transition-state theory on r2SCAN+rVV10 predicts that the reaction [S]* + Mo(NMe2)4 → NMe2* + [S]Mo(NMe2)3* (Mo(NMe2)4 = tetrakis(dimethylamido)molybdenum) at a full inhibitor layer of butanethiol (bound by BuSH → C4H9* + S* + ½ H2; 2.7 per nm²), less one molecule per cell, on clean tungsten (110) surface (A = 1.48 nm², P = 10 Pa) (remark: not checked against measurements; from a constrained structure, not a true saddle; the top may be a constrained point on the way into the layer; with estimated vibrations) has a log10 of the pre-exponential factor for the reaction from the adsorbed state in s⁻¹ at 250 °C of 9.0 and a log k (base 10, k in s⁻¹) for the surface reaction from the adsorbed state at 250 °C of 0.8.
B3LYP-D4/C-PCM with no outer waters gives [Si(C3H2O4)(OH)3]⁻(aq) (trigonal bipyramidal, singlet, ligand bound by 2 carboxyl O; ligand, in any protonation state: malonate) a harmonic frequency of the highest-energy normal mode of 3826 cm-1.
transition-state theory on optB88-vdW//r2SCAN+rVV10 gives the reaction O-H* + Ru(tmm)(CO)3 → O-Ru(CO)3(tmm·H)* (Ru(tmm)(CO)3 = tricarbonyl(trimethylenemethane)ruthenium) on native cobalt oxide, modelled as wurtzite CoO(0001) with 5.7 bridging OH/nm² (A = 1.40 nm², P = 10 Pa) (remark: r2SCAN+rVV10 missed its lab check on sticking probabilities; the product can fall back, so it assumes a further step that takes 1 s; the saddle may be that of another motion; this method nearly closes the oxide's gap; with estimated vibrations) a log10 of the site-normalized net reaction rate in s⁻¹ at 150 °C, with competing channels neglected of -6.8, a log10 of the site-normalized net reaction rate in s⁻¹ at 250 °C, with competing channels neglected of -8.2, a log10 of the site-normalized net reaction rate in s⁻¹ at 350 °C, with competing channels neglected of -9.0 and a log10 of the site-normalized net reaction rate in s⁻¹ at 450 °C, with competing channels neglected of -9.7.
HISS predicts that V_O near the interface of orthorhombic Hf0.5Zr0.5O2 with its (100) face on amorphous SiO2 (3.0 Å into the orthorhombic Hf0.5Zr0.5O2 from interface 2, at a site bonded to 2 Hf + 1 Zr, Fermi level at the VBM of orthorhombic Hf0.5Zr0.5O2, against O2 molecules) (remark: one site in one model; not converged with the cell's size; not checked against measurements) has a formation energy for a defect charge of 0 of 6.55 eV.
LAK gives Ti2AlC MAX phase (space group P63/mmc) (r2SCAN structure) a ρ₀λ product along a (constant mean free path approximation) of 12.3 ×10⁻¹⁶ Ω m², a ρλ along the c axis at constant λ of 49.1 ×10⁻¹⁶ Ω m² and a resistivity scaling figure of merit ρλ (constant-λ approximation, from orientation-averaged σ) of 16.4 ×10⁻¹⁶ Ω m².
r2SCAN on r2SCAN+rVV10 geometries predicts that a C atom (in C4H8O; bonded to 2 H and 2 C; one of 2 alike) of reacted butanal (turned into C5H11O (with CH3 from the slab, on Si)) on amorphous SiO2 with 4.1 Si-CH3 groups/nm² (θ = 0.69 nm⁻²) (remark: one small patch, and a learned potential made the glass; other products may be lower) has an atoms-in-molecules (AIM) charge on C in the ground state of 0.08 e, a C Bader charge (core-hole state, incl. hole charge) of -1.09 e and a Bader electron gain ΔN of the adsorbate in response to core ionization (overestimates the transferred charge) of 0.21.
DD-PBE0 + transition-state theory with r2SCAN prefactors predicts that an O vacancy in amorphous In-Ga-Zn oxide (In:Ga:Zn = 4:2:3) (168-atom sample no. 2) (remark: a learned potential made the glass; not checked against measurements) has a log₁₀ D_q (cm² s⁻¹), q = +2, at 100 °C of -17.3, a log₁₀ D_q (cm² s⁻¹), q = +2, at 200 °C of -13.9, a log₁₀ D_q (cm² s⁻¹), q = +2, at 300 °C of -11.7 and a log₁₀ D_q (cm² s⁻¹), q = +2, at 400 °C of -10.1.
r2SCAN+rVV10 gives (-111) surface of hydroxylated monoclinic ZrO2, 4.5 bridging OH groups per nm², following adsorption of 6.0 HCl per nm² (1.33 nm² surface cell) (remark: a rebuilt layer, which a real surface needn't reach; from a provisional projection) a mean H-O ICOHP for added hydrogen bonded to 1 O of -8.99 eV and a mean ICOBI per H–O bond, added H with 1 O neighbours of 0.73.
G0W0 from r2SCAN + r2SCAN relaxation energies predicts that interstitial W in B-Ta2O5 (space group C2/c) (remark: a lower state may be missing; spin-orbit coupling matters here, and is left out; less sure for a partly filled d or f shell; a charge may not be stable; the host's gap is unsure; not converged with the cell's size; not checked against measurements) has an ε(1+/2+) − E_v of 3.48 eV and an ε(0/1+) − E_v of 3.66 eV.
PBEsol gives m-ZrO2 (space group P21/c) with substitutional Al at 6.25% and Sc at 6.25% of cation sites plus charge-compensating vacancies at 3.12% of O sites (no applied stress, one SQS realization with cell contents Zr28Al2Sc2O62) (remark: not checked against measurements) a mean high-frequency relative permittivity of 5.12.
r2SCAN + Boltzmann transport gives melt-quenched TiN thin film on bcc Mo(211) (surface cell of 146 Å², layer of 44 atoms/nm², ensemble average over 2 samples) (remark: this method missed its lab check; a learned potential made the layer; so thin a layer can crystallize, which makes the result depend on the cell) a fraction of drift momentum lost in surface scattering, 1 - p (0 if specular) of 0.746, a surface-scattering contribution to the resistivity–thickness product per surface, thick-film limit, averaged over current directions of 8.55 μΩ cm nm, a Δρ·d per surface, thick-film limit, I ∥ [1-1-1] of 7.61 μΩ cm nm and a Δρ·d per surface, thick-film limit, I ∥ [01-1] of 9.50 μΩ cm nm.
PBEsol predicts that the perovskite modification of KTaO3 (stress-free, space group Pm-3m, pseudocubic axes a ≤ b ≤ c, single domain at 0 K and fixed strain) (remark: the same calculation in r2SCAN+rVV10 missed its lab check; the soft mode is very sensitive to the pseudopotentials) has a large-signal permittivity along c over ±1 MV/cm of 152, a ΔP_c at 1 MV/cm of 13.36 μC/cm2 and a stored energy density at 1 MV/cm along the c axis of 4.97 J/cm³.
r²SCAN gives a Ga atom (bonded to 4 O at 1.81 to 1.87 Å) in a-InGaZnO4 at a low density of 4.75 g/cm³ (melt-quench model no. 4, without defects) (remark: such values missed their lab check; a learned potential made the glass) a ⁷¹Ga quadrupolar coupling constant C_Q of -18.5 MHz and an EFG asymmetry parameter η of 0.78.
transition-state theory on rev-vdW-DF2//r2SCAN+rVV10 predicts that the reaction acetone → C3H5O* + H* (by C-H scission, on the surface's metal atoms) on clean TiN(100) (A = 1.16 nm², P = 10 Pa) (remark: this method missed its lab check on sticking probabilities; assumes that the H is carried off) has a log10 of the site-normalized net reaction rate in s⁻¹ at 150 °C, with competing channels neglected of 0.3, a log10 of the site-normalized net reaction rate in s⁻¹ at 250 °C, with competing channels neglected of 0.1, a log10 of the site-normalized net reaction rate in s⁻¹ at 350 °C, with competing channels neglected of 0.1 and a log10 of the site-normalized net reaction rate in s⁻¹ at 450 °C, with competing channels neglected of 0.0.
detailed balance with unit sticking on optB88-vdW//rev-vdW-DF2 predicts that Ru(acac)3 adsorbed on Ru(10-15) (acac: acetylacetonate) (remark: the same calculation in rev-vdW-DF2 missed its lab check on binding energies) has a log10 of the thermal desorption rate constant k_des in s⁻¹ at 200 °C of -37.8, a log10 of the thermal desorption rate constant k_des in s⁻¹ at 300 °C of -27.3 and a log10 of the thermal desorption rate constant k_des in s⁻¹ at 400 °C of -19.9.
a collision-limit estimate on ωB97M(2)//PBE0-D3(BJ) gives the gas-phase reaction SbH2(OtBu) → SbH2 + OtBu (remark: not checked against measurements) a log₁₀ of the upper-bound high-pressure-limit rate coefficient in s⁻¹ at 200 °C of -11.9, a log₁₀ of the upper-bound high-pressure-limit rate coefficient in s⁻¹ at 300 °C of -6.6 and a log₁₀ of the upper-bound high-pressure-limit rate coefficient in s⁻¹ at 400 °C of -2.9.
ωB97M-V//ωB97X-D3(BJ) predicts that the gas-phase ligand exchange Rh(C2H4)2Cp + AlCl3 → Rh(C2H4)2Cl + AlCpCl2 (remark: not checked against measurements; a lower saddle may exist) has a H(TS) − ΣH(isolated starting reactants) at 298 K for step 1 of 2 on the singlet path of 5.3 kJ/mol.
HSE06 gives an unsaturated bond on a Si atom bonded to three O atoms, close to the interface of SiO2 on Si(110) (4.3 Å into the amorphous SiO2 from interface 2, total charge 0, reaction: Si• + H2 → Si-H + H) (remark: one path at one site in one model; the reactants have a lower arrangement; this method missed its lab check) a formation energy of the initial state from the neutral dangling bond and gas-phase H2 of 0.38 eV.
r2SCAN-D4/SMD//B3LYP-D4 predicts that the aqueous cleavage of the Sn-O bond of Sn(OH)3-OGa(OH)2(H2O) (a cluster model of an oxide of In, Ga, Zn or Sn, such as IGZO or ITO) by HCl (microsolvated by 3 additional H2O, c(preassociated etchant) = 1 mol/L, entering ligand first adds to the metal center) (remark: this method missed its lab check; includes the metal's uptake of water; the metal may hold too few waters; forms with a further bridge, which can be much lower, were left out) has a ΔG of the reactant complex vs. separated reactants (25 °C) of -90.3 kJ/mol, an activation free energy from the separated reactants to the first transition state (Sn–Cl bond formation) at 25 °C of -49.7 kJ/mol, a free-energy difference at 25 °C (first intermediate, with the bond intact and a non-water entering group attached to the metal, minus separated reactants) of -82.8 kJ/mol, a free energy at 25 °C of the second activated complex (2 hydrogen transfers) relative to the sum of the individual reactant free energies of -81.8 kJ/mol, a Gibbs free energy of the second intermediate (bond intact, new non-water ligand on the metal) relative to the separated reactants at 25 °C of -109.3 kJ/mol and a free energy of the third transition state (Sn-O bond breaking) with respect to the isolated reactants at 25 °C of -62.0 kJ/mol.
HSE06 on r2SCAN+rVV10 geometries predicts that 2H-WS2 (P63/mmc) with a substitutional As_S density of 7.7×10²⁰ cm⁻³ (2.08% of the S sublattice) (bulk layered material, ordered neutral dopants, lattice constants fixed at pristine r2SCAN+rVV10 values, SOC neglected) (remark: not checked against measurements) has a Fermi-surface band velocity as a fraction of the undoped band's, corrected for folding by the dopant superlattice of 1, an unfolded spectral weight at the Fermi wave vector k_F of 92 %, an arsenic admixture in the band at the Fermi energy of 3.5 % and a projection of the pristine host band onto the atom the dopant replaces, at the Fermi surface of 0.7 %.
HSE06 on r2SCAN geometries predicts that an O atom (bonded to 1 In and 2 Ga; 3.55 Å from the defect) at interstitial H (charge -1; as a hydroxyl; nearest metals Ga at 2.4 Å, Ga at 2.5 Å, In at 2.7 Å, In at 2.7 Å and Ga at 2.7 Å) in amorphous oxide of In and Ga in the atomic ratio 1:1 (remark: such values missed their lab check; a learned potential made the glass; metals trap two of the electrons, and in HSE06 such forms are almost never as stable as charge +1; includes a lasting rearrangement of the glass) has an oxygen-17 quadrupolar coupling C_Q of 5.10 MHz.
HSE06 ΔSCF on r2SCAN geometries gives a Ga atom (with a share of the trapped electrons; neighbours O at 1.86, 1.88 and 1.89 Å; nearest metal Ga at 2.56 Å; 1.65 Å from the defect) at an O vacancy (charge 0; the missing O was bonded to 4 Ga; nearest metals Ga at 1.3 Å, Ga at 1.6 Å, Ga at 2.3 Å, Ga at 2.3 Å and Ga at 3.4 Å) in amorphous oxide of In and Ga in the atomic ratio 1:5 (remark: not checked against measurements; a learned potential made the glass) a Ga 2p core-level shift (CLS) from the mean Ga binding energy in the pristine film of -0.52 eV.
ωB97M-V//ωB97X-D3(BJ) gives the gas-phase dissociation SbH2(iPr)⁺ → SbH(iPr) + H⁺ (remark: not checked against measurements) an energy change on dissociation at 0 K of 7.90 eV.
LAK on r2SCAN geometries gives an O atom (bonded to 1 In, 1 Ga and 2 Zn; 3.08 Å from the defect) at an O vacancy holding one H (charge -1; as H on metal; the missing O was bonded to 1 In and 3 Zn; nearest metals Zn at 1.6 Å, Zn at 1.8 Å, In at 2.0 Å, Zn at 2.2 Å and Zn at 3.1 Å) in amorphous In-Ga-Zn-O (In:Ga:Zn = 5:1:6) (remark: such values missed their lab check; a learned potential made the glass; it may ionize in a larger cell; metals trap two of the electrons, and in HSE06 such forms are almost never as stable as charge +1) an oxygen-17 quadrupolar coupling C_Q of -3.62 MHz.
ωB97M-V//ωB97X-D3(BJ) predicts that the gas-phase dissociation GaMe2F → GaMe2 + F (remark: not checked against measurements) has a bond dissociation energy D_0 of 5.81 eV.
r2SCAN+rVV10 gives the reaction Si-N + H2 → Si-H + H-N of one molecule with one Si-N bond in amorphous Si2N2O (at one 1.73 Å bond picked as typical, with the attacked Si bonded to 1 O and 3 N, and the leaving N to 3 Si at angles of 86° and 119° to the bond) (remark: a learned potential made the glass) a zero-point correction ΔE_ZPE for the intact molecule adjacent to the bond before reaction (vs. isolated molecule and pristine glass) of 0.18 eV.
PBEsol (partly with r2SCAN force constants) + T-matrix and Boltzmann transport gives interstitial Cu in Si (charge +1, defect conc. 1E20 cm-3, w/o free-carrier scattering) (remark: the same calculation in r2SCAN missed its lab check on dopants that give free carriers) a k_L (T = 300 K, boundary scattering length 20 nm) of 12.3 W/m·K, a k_L (T = 300 K, boundary scattering length 100 nm) of 23.7 W/m·K and a k_L (T = 300 K, boundary scattering length 1000 nm) of 36.7 W/m·K.
r2SCAN+rVV10 predicts that the layered hexagonal polymorph of GaN with its layers kept planar (wz (0001) in-plane lattice, ε_∥ = +2%) has a mean Bader net atomic charge on gallium of 1.71 e and a mean Bader net atomic charge on nitrogen of -1.71 e.
HSE06 on r2SCAN+rVV10 geometries gives a free-standing Hf0.5Zr0.5O2 slab (parent phase: non-polar orthorhombic Pbcn, orientation: (010), cation layers: 6) (Miller indices referred to a 4.9 × 5.7 × 5.2 Å cell, alternating Hf and Zr planes, 1 H2O adsorbed per 26 Å² cell on each surface) (remark: not checked against measurements; it may have no barrier to the lower form; only metastable) a relative energy ΔE taking the bulk m-phase (P21/c) and isolated H2O at 0 K as zero of 236.9 meV per cation.
HSE06+rVV10 on r2SCAN+rVV10 geometries gives one Mn atom on free-standing monolayer 1T-SnS2 with one S vacancy in the upper face (remark: the same calculation in r2SCAN+rVV10 missed its lab check) a transition-state energy for penetration relative to the free atom of -1.31 eV and a transition-state energy for passing through the sheet, relative to an adatom on the pristine sheet of 1.52 eV.
r2SCAN with semicore states predicts that an O atom (bonded to 3 Ga at 1.87 to 2.03 Å) in amorphous In-Ga-Zn-O (In:Ga:Zn = 1:4:1) (melt-quench model no. 2, without defects) (remark: such values missed their lab check; a learned potential made the glass; the sign means little, as η is near 1) has an oxygen-17 quadrupolar coupling C_Q of -4.11 MHz.
ωB97M-V//PBE0-D3(BJ) gives the gas-phase reaction SeH(NiPr2) → SeH + NiPr2 (remark: not checked against measurements) a DH_298 (bond dissociation enthalpy) of 187.7 kJ/mol, a ΔG_rxn at 298 K and 1 bar of 138 kJ/mol, a ΔG_rxn at 500 K and 1 bar of 105 kJ/mol and a ΔG_rxn at 700 K and 1 bar of 71 kJ/mol.